Simulation summary

Task: estimate the r2SCAN meta-GGA result for BiCl3 (Cmcm, #63).
Answer: magnetic moment per atom 0.00 μ_B/atom

Task: estimate the r2SCAN+rVV10 result for TaPO2N2 (C2/c).
Answer: magnetic moment per atom 0.00 μ_B/atom

Task: estimate the r2SCAN meta-GGA result for TlFeS2 (C2/m, #12).
Answer: magnetic moment per atom 0.00 μ_B/atom

Task: estimate the r2SCAN+rVV10 result for K4NiP2 (R-3m, #166).
Answer: magnetic moment per atom 0.00 μ_B/atom

Q: What does r2SCAN meta-GGA give for L12 TiPt3 (Pm-3m, #221)?
A: The magnetic moment per atom is 0.00 μ_B/atom.

Task: estimate the DFT (PBE) result for BaCrSb3 (Cmcm).
Answer: magnetic moment per atom 0.00 μ_B/atom

Q: What does r2SCAN meta-GGA give for NaEuHf2O6 (Cmmm, #65)?
A: The magnetic moment per atom is 0.60 μ_B/atom.

Q: What does r2SCAN+U give for RbZnNiF6 (Imma)?
A: The magnetic moment per atom is 0.00 μ_B/atom.

Q: What does r2SCAN meta-GGA give for KOs2O6 (P-31m, #162)?
A: The magnetic moment per atom is 0.07 μ_B/atom.

Task: estimate the r2SCANh result for Ba4Cu3ScO8 (I4/mmm).
Answer: magnetic moment per atom 0.00 μ_B/atom

Q: What does DFT (PBE) give for LaPd2O4 (I41/a, #88)?
A: The magnetic moment per atom is 0.05 μ_B/atom.

Task: estimate the HSE06 hybrid DFT result for ordered K0.5Li0.5F (I-42d, #122).
Answer: magnetic moment per atom 0.00 μ_B/atom